First-principles data

Task: estimate the scalar-relativistic MP2 result for an isolated system of one neutral iron atom and one neutral germanium atom (most stable electronic state found, E = 0 for the dissociated atoms) (remark: not checked against measurements).
Answer: interaction energy at a separation of 1 Å 96.82 eV, interaction energy at a separation of 1.3 Å 20.98 eV, interaction energy at a separation of 1.8 Å 1.077 eV and interaction energy at a separation of 2 Å -0.403 eV

Q: What does scalar-relativistic MP2 give for an isolated system of one neutral ruthenium atom and one neutral platinum atom (most stable electronic state found, E = 0 for the dissociated atoms) (remark: not checked against measurements)?
A: The interaction energy at a separation of 0.4 Å is 7773.6 eV and the interaction energy at a separation of 1 Å is 249.6 eV.

Task: estimate the scalar-relativistic LDA result for an isolated system of one neutral silver atom and one neutral lanthanum atom (most stable electronic state found, E = 0 for the dissociated atoms) (remark: not checked against measurements).
Answer: interaction energy at a separation of 2.4 Å -2.015 eV

Q: What does scalar-relativistic LDA give for an isolated pair of neutral H and Na atoms (lowest electronic state found, relative to the separate atoms) (remark: not checked against measurements)?
A: The interaction energy at a separation of 0.25 Å is 181.9 eV, the interaction energy at a separation of 0.3 Å is 120.0 eV, the interaction energy at a separation of 0.35 Å is 82.28 eV, the interaction energy at a separation of 0.4 Å is 58.47 eV, the interaction energy at a separation of 0.45 Å is 42.98 eV and the interaction energy at a separation of 0.5 Å is 32.59 eV.

Task: estimate the scalar-relativistic Hartree-Fock result for an isolated pair of neutral Al and Co atoms (lowest electronic state found, relative to the separate atoms) (remark: not checked against measurements).
Answer: interaction energy at a separation of 0.45 Å 956.9 eV, interaction energy at a separation of 0.5 Å 707.1 eV, interaction energy at a separation of 0.6 Å 409.6 eV, interaction energy at a separation of 0.7 Å 250.9 eV, interaction energy at a separation of 0.8 Å 153.4 eV and interaction energy at a separation of 0.9 Å 93.40 eV

Task: estimate the scalar-relativistic PBE0 result for an isolated system of one neutral cobalt atom and one neutral lanthanum atom (most stable electronic state found, E = 0 for the dissociated atoms) (remark: not checked against measurements).
Answer: interaction energy at a separation of 0.7 Å 677.3 eV, interaction energy at a separation of 0.8 Å 396.1 eV, interaction energy at a separation of 0.9 Å 229.8 eV, interaction energy at a separation of 1 Å 133.5 eV, interaction energy at a separation of 1.1 Å 78.00 eV and interaction energy at a separation of 1.2 Å 45.39 eV

Task: estimate the scalar-relativistic Hartree-Fock result for an isolated system of one neutral molybdenum atom and one neutral bismuth atom (most stable electronic state found, E = 0 for the dissociated atoms) (remark: not checked against measurements; lacks spin-orbit coupling, which matters here).
Answer: interaction energy at a separation of 1.2 Å 140.5 eV, interaction energy at a separation of 1.3 Å 97.30 eV, interaction energy at a separation of 1.4 Å 68.04 eV, interaction energy at a separation of 1.5 Å 47.01 eV, interaction energy at a separation of 1.6 Å 32.35 eV and interaction energy at a separation of 1.8 Å 15.59 eV

Q: What does scalar-relativistic MP2 give for an isolated system of one neutral vanadium atom and one neutral cesium atom (most stable electronic state found, E = 0 for the dissociated atoms) (remark: not checked against measurements)?
A: The interaction energy at a separation of 1.8 Å is 7.234 eV and the interaction energy at a separation of 2 Å is 2.992 eV.

Task: estimate the scalar-relativistic LDA result for an isolated system of one neutral strontium atom and one neutral cadmium atom (most stable electronic state found, E = 0 for the dissociated atoms) (remark: not checked against measurements).
Answer: interaction energy at a separation of 0.3 Å 10779.3 eV, interaction energy at a separation of 0.35 Å 7359.9 eV, interaction energy at a separation of 0.4 Å 5173.9 eV, interaction energy at a separation of 0.45 Å 3645.0 eV, interaction energy at a separation of 0.5 Å 2648.9 eV and interaction energy at a separation of 0.6 Å 1514.0 eV

Task: estimate the scalar-relativistic LDA result for an isolated system of one neutral molybdenum atom and one neutral gold atom (most stable electronic state found, E = 0 for the dissociated atoms) (remark: not checked against measurements).
Answer: interaction energy at a separation of 2.4 Å -2.988 eV

Q: What does scalar-relativistic MP2 give for an isolated system of one neutral zinc atom and one neutral iridium atom (most stable electronic state found, E = 0 for the dissociated atoms) (remark: not checked against measurements; lacks spin-orbit coupling, which matters here)?
A: The interaction energy at a separation of 2.2 Å is -0.853 eV.

Q: What does scalar-relativistic ωB97M-V give for an isolated system of one neutral iron atom and one neutral cadmium atom (most stable electronic state found, E = 0 for the dissociated atoms) (remark: not checked against measurements)?
A: The interaction energy at a separation of 0.7 Å is 587.2 eV, the interaction energy at a separation of 0.8 Å is 350.2 eV, the interaction energy at a separation of 0.9 Å is 220.6 eV, the interaction energy at a separation of 1 Å is 143.7 eV, the interaction energy at a separation of 1.1 Å is 94.51 eV and the interaction energy at a separation of 1.2 Å is 62.95 eV.

Q: What does scalar-relativistic r2SCAN give for an isolated pair of neutral Br and Xe atoms (lowest electronic state found, relative to the separate atoms) (remark: not checked against measurements)?
A: The interaction energy at a separation of 1.3 Å is 79.57 eV, the interaction energy at a separation of 1.4 Å is 55.45 eV, the interaction energy at a separation of 1.5 Å is 38.76 eV, the interaction energy at a separation of 1.6 Å is 27.28 eV, the interaction energy at a separation of 1.8 Å is 13.65 eV and the interaction energy at a separation of 2 Å is 6.650 eV.

Q: What does scalar-relativistic LDA give for an isolated system of one neutral tellurium atom and one neutral cesium atom (most stable electronic state found, E = 0 for the dissociated atoms) (remark: not checked against measurements)?
A: The interaction energy at a separation of 0.8 Å is 793.4 eV, the interaction energy at a separation of 0.9 Å is 510.3 eV, the interaction energy at a separation of 1 Å is 332.6 eV, the interaction energy at a separation of 1.1 Å is 223.4 eV, the interaction energy at a separation of 1.2 Å is 153.8 eV and the interaction energy at a separation of 1.3 Å is 107.7 eV.

Q: What does scalar-relativistic CCSD(T) give for an isolated pair of neutral Co and Se atoms (lowest electronic state found, relative to the separate atoms) (remark: not checked against measurements)?
A: The interaction energy at a separation of 0.25 Å is 9484.9 eV, the interaction energy at a separation of 0.8 Å is 282.2 eV, the interaction energy at a separation of 1 Å is 99.53 eV, the interaction energy at a separation of 1.1 Å is 60.17 eV, the interaction energy at a separation of 1.2 Å is 36.85 eV and the interaction energy at a separation of 1.3 Å is 22.16 eV.

Task: estimate the scalar-relativistic ωB97M-V result for an isolated system of one neutral hydrogen atom and one neutral tin atom (most stable electronic state found, E = 0 for the dissociated atoms) (remark: not checked against measurements).
Answer: interaction energy at a separation of 0.25 Å 660.9 eV, interaction energy at a separation of 0.3 Å 447.9 eV, interaction energy at a separation of 0.35 Å 310.2 eV, interaction energy at a separation of 0.4 Å 219.2 eV, interaction energy at a separation of 0.45 Å 158.2 eV and interaction energy at a separation of 0.5 Å 116.7 eV

Task: estimate the scalar-relativistic CCSD(T) result for an isolated system of one neutral helium atom and one neutral fluorine atom (most stable electronic state found, E = 0 for the dissociated atoms) (remark: not checked against measurements).
Answer: interaction energy at a separation of 1.2 Å 2.420 eV, interaction energy at a separation of 1.3 Å 1.606 eV, interaction energy at a separation of 1.4 Å 1.059 eV, interaction energy at a separation of 1.5 Å 0.692 eV, interaction energy at a separation of 1.6 Å 0.447 eV and interaction energy at a separation of 1.8 Å 0.178 eV

Q: What does scalar-relativistic r2SCAN give for an isolated pair of neutral Cd and Xe atoms (lowest electronic state found, relative to the separate atoms) (remark: not checked against measurements)?
A: The interaction energy at a separation of 3.75 Å is 0.025 eV.

Q: What does scalar-relativistic LDA give for a neutral Zr atom interacting with a second neutral Zr atom in vacuum (most stable electronic state found, E = 0 for the dissociated atoms) (remark: not checked against measurements)?
A: The interaction energy at a separation of 0.8 Å is 486.1 eV, the interaction energy at a separation of 0.9 Å is 304.8 eV, the interaction energy at a separation of 1 Å is 191.7 eV, the interaction energy at a separation of 1.1 Å is 119.8 eV, the interaction energy at a separation of 1.2 Å is 74.89 eV and the interaction energy at a separation of 1.3 Å is 45.60 eV.

Task: estimate the scalar-relativistic r2SCAN result for an isolated system of one neutral magnesium atom and one neutral strontium atom (most stable electronic state found, E = 0 for the dissociated atoms) (remark: not checked against measurements).
Answer: interaction energy at a separation of 1.1 Å 69.81 eV, interaction energy at a separation of 1.2 Å 49.82 eV, interaction energy at a separation of 1.3 Å 35.31 eV, interaction energy at a separation of 1.4 Å 25.17 eV, interaction energy at a separation of 1.5 Å 18.18 eV and interaction energy at a separation of 1.6 Å 13.37 eV

Q: What does scalar-relativistic CCSD(T) give for an isolated system of one neutral copper atom and one neutral iodine atom (most stable electronic state found, E = 0 for the dissociated atoms) (remark: not checked against measurements)?
A: The interaction energy at a separation of 0.3 Å is 9367.5 eV, the interaction energy at a separation of 0.5 Å is 2239.3 eV, the interaction energy at a separation of 0.6 Å is 1220.3 eV, the interaction energy at a separation of 0.8 Å is 438.4 eV, the interaction energy at a separation of 0.9 Å is 264.5 eV and the interaction energy at a separation of 1 Å is 159.8 eV.

Q: What does scalar-relativistic ωB97M-V give for an isolated system of one neutral silver atom and one neutral tantalum atom (most stable electronic state found, E = 0 for the dissociated atoms) (remark: not checked against measurements)?
A: The interaction energy at a separation of 0.9 Å is 399.6 eV and the interaction energy at a separation of 1 Å is 244.0 eV.

Task: estimate the scalar-relativistic PBE0 result for an isolated pair of neutral Fe and Lu atoms (lowest electronic state found, relative to the separate atoms) (remark: not checked against measurements).
Answer: interaction energy at a separation of 0.3 Å 10123.6 eV, interaction energy at a separation of 0.35 Å 6711.7 eV, interaction energy at a separation of 0.4 Å 4528.9 eV, interaction energy at a separation of 0.45 Å 3131.7 eV, interaction energy at a separation of 0.5 Å 2225.6 eV and interaction energy at a separation of 0.6 Å 1190.8 eV

Q: What does scalar-relativistic CCSD(T) give for an isolated system of one neutral neon atom and one neutral cesium atom (most stable electronic state found, E = 0 for the dissociated atoms) (remark: not checked against measurements)?
A: The interaction energy at a separation of 2 Å is 2.888 eV, the interaction energy at a separation of 2.2 Å is 1.413 eV, the interaction energy at a separation of 2.4 Å is 0.690 eV, the interaction energy at a separation of 2.6 Å is 0.345 eV, the interaction energy at a separation of 2.8 Å is 0.183 eV and the interaction energy at a separation of 3 Å is 0.107 eV.

Task: estimate the scalar-relativistic Hartree-Fock result for an isolated system of one neutral carbon atom and one neutral cesium atom (most stable electronic state found, E = 0 for the dissociated atoms) (remark: not checked against measurements).
Answer: interaction energy at a separation of 0.45 Å 957.1 eV, interaction energy at a separation of 0.5 Å 717.0 eV, interaction energy at a separation of 0.6 Å 416.8 eV, interaction energy at a separation of 0.7 Å 257.2 eV, interaction energy at a separation of 0.8 Å 167.2 eV and interaction energy at a separation of 0.9 Å 111.6 eV

Task: estimate the scalar-relativistic Hartree-Fock result for an isolated system of one neutral tellurium atom and one neutral xenon atom (most stable electronic state found, E = 0 for the dissociated atoms) (remark: not checked against measurements).
Answer: interaction energy at a separation of 1.4 Å 78.81 eV, interaction energy at a separation of 1.5 Å 56.22 eV, interaction energy at a separation of 1.6 Å 40.05 eV, interaction energy at a separation of 1.8 Å 20.21 eV, interaction energy at a separation of 2 Å 10.27 eV and interaction energy at a separation of 2.2 Å 5.457 eV

Task: estimate the scalar-relativistic r2SCAN result for a neutral Xe atom interacting with a second neutral Xe atom in vacuum (most stable electronic state found, E = 0 for the dissociated atoms) (remark: this method missed its lab check on noble gases' repulsion below 80 eV).
Answer: interaction energy at a separation of 2.4 Å 5.901 eV, interaction energy at a separation of 2.6 Å 3.367 eV, interaction energy at a separation of 2.8 Å 1.887 eV, interaction energy at a separation of 3 Å 1.033 eV, interaction energy at a separation of 3.25 Å 0.464 eV and interaction energy at a separation of 3.5 Å 0.194 eV

Q: What does scalar-relativistic ωB97M-V give for an isolated pair of neutral Mg and Ba atoms (lowest electronic state found, relative to the separate atoms) (remark: not checked against measurements)?
A: The interaction energy at a separation of 1.1 Å is 90.32 eV, the interaction energy at a separation of 1.2 Å is 66.38 eV, the interaction energy at a separation of 1.3 Å is 48.79 eV, the interaction energy at a separation of 1.4 Å is 35.66 eV, the interaction energy at a separation of 1.5 Å is 26.06 eV and the interaction energy at a separation of 1.6 Å is 19.13 eV.

Task: estimate the scalar-relativistic LDA result for an isolated system of one neutral iridium atom and one neutral gold atom (most stable electronic state found, E = 0 for the dissociated atoms) (remark: not checked against measurements; lacks spin-orbit coupling, which matters here).
Answer: interaction energy at a separation of 2 Å -0.939 eV, interaction energy at a separation of 2.2 Å -2.897 eV and interaction energy at a separation of 2.4 Å -3.304 eV

Q: What does scalar-relativistic PBE0 give for an isolated system of one neutral phosphorus atom and one neutral barium atom (most stable electronic state found, E = 0 for the dissociated atoms) (remark: not checked against measurements)?
A: The interaction energy at a separation of 0.25 Å is 8700.3 eV, the interaction energy at a separation of 0.3 Å is 5785.9 eV, the interaction energy at a separation of 0.35 Å is 3917.5 eV, the interaction energy at a separation of 0.4 Å is 2740.9 eV, the interaction energy at a separation of 0.45 Å is 1988.8 eV and the interaction energy at a separation of 0.5 Å is 1490.0 eV.

Q: What does scalar-relativistic PBE0 give for an isolated system of one neutral cobalt atom and one neutral antimony atom (most stable electronic state found, E = 0 for the dissociated atoms) (remark: not checked against measurements)?
A: The interaction energy at a separation of 1.3 Å is 40.72 eV, the interaction energy at a separation of 1.4 Å is 26.00 eV, the interaction energy at a separation of 1.5 Å is 16.22 eV, the interaction energy at a separation of 1.6 Å is 9.770 eV, the interaction energy at a separation of 1.8 Å is 2.678 eV and the interaction energy at a separation of 2 Å is -0.225 eV.

Task: estimate the scalar-relativistic Hartree-Fock result for an isolated pair of neutral Li and Pd atoms (lowest electronic state found, relative to the separate atoms) (remark: not checked against measurements).
Answer: interaction energy at a separation of 0.1 Å 9310.5 eV, interaction energy at a separation of 0.125 Å 6411.0 eV, interaction energy at a separation of 0.15 Å 4644.7 eV, interaction energy at a separation of 0.2 Å 2735.2 eV, interaction energy at a separation of 0.25 Å 1775.1 eV and interaction energy at a separation of 0.3 Å 1195.9 eV